Computed values

YZr4N6(131) surface in C2/m by r2SCAN → surface energy 1.27 J/m²
Pd6Si(100) surface in Cmcm by r2SCAN → surface energy 1.54 J/m²
RbLa2Ti2TaO10 in P4mm by an optimally tuned hybrid (PBE-based) → tuned share of exact exchange at short range 26.3 %, spread of the Wannier function that it's tuned on 1.18 Å²
Mg2SnSiN4 in I-42m by r2SCAN → calculated band gap 1.82 eV
KLa2NbO6 in C2/m by MPB, on r2SCAN with the gap of HSE06 → shortest wavelength at which a waveguide's dispersion is anomalous 608 nm
Cd5Te4S in R3m by Boltzmann equation in r2SCAN+rVV10 → share of the lattice thermal conductivity that is tunnelling between modes at 300 K by the Boltzmann equation in r2SCAN 3.54 %, ratio of the best direction's lattice thermal conductivity to the worst's at 300 K by the Boltzmann equation in r2SCAN 1.11, lattice thermal conductivity in its worst direction at 300 K by the Boltzmann equation in r2SCAN 2.91 W/(m K), mean width of the phonons, as a share of their frequency, at 300 K by the Boltzmann equation in r2SCAN 3.32 %, mean lattice thermal conductivity at 300 K by the Boltzmann equation in r2SCAN 3.13 W/(m K)
Ca4Ni2RuC5(201) surface in C2, NSP calculation by r2SCAN → surface energy 1.13 J/m²
Ti2AlB2 in Cmmm by r2SCAN → density 4.23 g/cm³, energy above competing phases 24 meV/atom, cohesive energy 5.89 eV/atom, states at Fermi level 0.33 per eV per atom